dissociation of Mo(NH$_2$)Cl* into MoCl* and NH$_2$* on Mo/N-terminated β-Mo$_2$N(001)
functional: harmonic transition-state theory on r2SCAN+rVV10//rev-vdW-DF2
remark: the same calculation in rev-vdW-DF2 missed its lab check on barriers
log10 of the reverse rate constant in s⁻¹ at 300 °C, per site at unit coverages: 9.1

a-InGaZnO$_4$ at a low density of 4.75 g/cm³, O atom (bonded to 2 In and 2 Ga; 3.13 Å from the defect) at an O vacancy holding two H (charge 0; as two H on metals; the missing O was bonded to 1 In, 1 Ga and 1 Zn; nearest metals Ga at 2.0 Å, Zn at 2.2 Å, In at 2.2 Å, Ga at 3.0 Å and Zn at 3.7 Å)
functional: LAK on r2SCAN geometries
remark: such values missed their lab check; a learned potential made the glass
¹⁷O quadrupolar coupling constant C_Q: 3.56 MHz

platinum (space group Fm$\bar{3}$m), slip by 1/2[1-10] on (110)
functional: RPBE on r2SCAN geometries
remark: not checked against measurements
unstable stacking fault energy γ$_{usf}$ with relaxation only normal to the slip plane: 537 mJ/m²

monoclinic hafnium(IV) oxide (space group P2$_1$/c), interstitial Ti atom (Ti$_{\mathrm{i}}$), spin magnetic moments of 0 and 1 μB in charge states +4 and +3, respectively
functional: HSE06 hybrid DFT
E(4+/3+) - E$_{VBM}$: 2.19 eV
E$_{CBM}$ - E(4+/3+): 3.53 eV

AbC-AbC-stacked parallel PtSe$_2$ bilayer, bottom-up stacking notation, uppercase anions
functional: optB86b-vdW
remark: not checked against measurements
valence band edge referenced to the upper vacuum level: -5.077 eV
E$_{CBM}$ w.r.t. the vacuum above the top surface: -4.767 eV

freestanding ($\bar{1}$11)-oriented monoclinic Hf$_{0.5}$Zr$_{0.5}$O$_2$ (P21/c) thin film with a thickness of 5 cation layers, layered Hf/Zr ordering, 6 adsorbed H$_2$O per face, 44 Å² surface cell
functional: r2SCAN+rVV10
remark: not checked against measurements; some molecules are loosely bound and turn easily; sensitive to the arrangement of H
average metal–oxygen bond distance for O bonded to 3 cations on the side with the lower vacuum level: 2.12 Å
⟨q$_{Bader}$⟩ of O bound to 3 cations at the lower-E$_{vac}$ surface: -1.32 e
average metal–oxygen bond distance for O bonded to 4 cations on the side with the lower vacuum level: 2.18 Å
⟨q$_{Bader}$⟩ of O bound to 4 cations at the lower-E$_{vac}$ surface: -1.35 e
average bond distance d$_{avg}$ on the lower-vacuum-level face for OH coordinated by 1 cation: 2.22 Å
mean Bader charge on OH coordinated to 1 cation on the lower-vacuum-level side: -0.71 e

gas-phase DEA channel C$_2$F$_3$I + e⁻ → CFI + CF$_2$⁻, parent molecule: trifluoroiodoethylene
functional: ωB97M-V//ωB97X-D3(BJ)
remark: not checked against measurements
0 K thermochemical threshold energy: 3.54 eV

SiCl$_4$/Ag(111), clean surface, 0.87 intact molecules per nm²
functional: rev-vdW-DF2
remark: the same calculation in r2SCAN+rVV10 missed its lab check; at best metastable, as a reacted form is lower in r2SCAN+rVV10
adsorption energy, defined as E(adsorbate/surface) − E(surface) − E(free adsorbate): -0.37 eV